crystal & case & functional & remark & result \\
\hline
reaction Rh(CH2CHCHCH2)(Cp)* + H* → Rh(CH2CHCHCH2)* + CpH* on Rh(100) & - & rev-vdW-DF2 & this method puts whole depositions too far uphill; an adsorbate's ring lies on the surface, and has nearly left its metal & reaction energy (each species adsorbed separately) -0.03 eV \\
3C-SiC & Pt incorporated on the Si sublattice, 3C polytype, charge -1, spin 3/2, about Td symmetry, nucleus: C with 4 Si at 1.87 to 1.90 Å, 4.77 Å from the atom with the most spin, mean of 12 alike & PBEsol on HSE06 geometries & - & isotropic ¹³C hyperfine coupling a 8.07 MHz; axial ¹³C hyperfine coupling b (A∥ = a + 2b) 0.85 MHz; net spin on the atom (in its Voronoi cell) 0.026 electrons \\